At the HSE06 level, PdCo₈Ge₈Te₇ in P1, triclinic shows a theoretical Eg of 0.50 eV.
According to HSE06, cubic perovskite barium metasilicate has a theoretical Eg of 3.26 eV.
At the HSE06 level, NiTeO₄ in P2₁/c, monoclinic shows a theoretical Eg of 2.56 eV.
According to r²SCAN, Ba₃SbN in Pnma, orthorhombic has a theoretical Eg of 0.14 eV.
At the r²SCAN level, AlRhSc in I4mm, tetragonal shows a theoretical Eg of 0.00 eV.
According to r²SCAN, K₂In₂B₂P₄O₁₈H₂ in P-1, triclinic has a theoretical Eg of 5.12 eV.
According to HSE06, rhombohedral samarium oxide fluoride (remark: 4f levels left out) has a theoretical Eg of 6.24 eV.
According to G0W0 with spin-orbit coupling, Mg₂SeS in P-4m2, tetragonal has a theoretical Eg of 4.81 eV.